Calculated properties

Q: What does DFT-r2SCAN give for Sr3Pd2Au3 (Cmcm)?
A: The average Bader charge of Sr is 1.42 e, the average Bader charge of Pd is -0.73 e and the average Bader charge of Au is -0.93 e.

Q: What does r2SCAN+rVV10 give for Tl2Ce2PaS6 (C2/m)?
A: The average Bader charge of Tl is 0.62 e, the average Bader charge of Ce is 1.87 e, the average Bader charge of Pa is 2.23 e and the average Bader charge of S is -1.20 e.

Q: What does r2SCAN+rVV10 give for Rb2TcIBr5 (I4mm)?
A: The average Bader charge of Rb is 0.86 e, the average Bader charge of Tc is 1.36 e, the average Bader charge of I is -0.41 e and the average Bader charge of Br is -0.54 e.

Task: estimate the DFT-r2SCAN result for MnCo6Al5 (Cmmm).
Answer: average Bader charge of Mn 0.48 e, average Bader charge of Co -1.74 e and average Bader charge of Al 1.99 e

Q: What does r2SCAN+U+rVV10 give for RbSn2VF8 (P-1)?
A: The average Bader charge of Rb is 0.91 e, the average Bader charge of Sn is 1.61 e, the average Bader charge of V is 2.11 e and the average Bader charge of F is -0.78 e.

Q: What does r2SCAN+U give for BiMn6O8(PO4) (F-43m)?
A: The average Bader charge of Bi is 2.00 e, the average Bader charge of Mn is 1.73 e, the average Bader charge of P is 3.88 e and the average Bader charge of O is -1.36 e.

Q: What does r2SCAN+rVV10 give for La4YS7 (Cm)?
A: The average Bader charge of La is 1.86 e, the average Bader charge of Y is 1.98 e and the average Bader charge of S is -1.35 e.

Task: estimate the DFT-r2SCAN result for ScPt2Cu (P4/mmm).
Answer: average Bader charge of Sc 1.69 e, average Bader charge of Pt -0.91 e and average Bader charge of Cu 0.13 e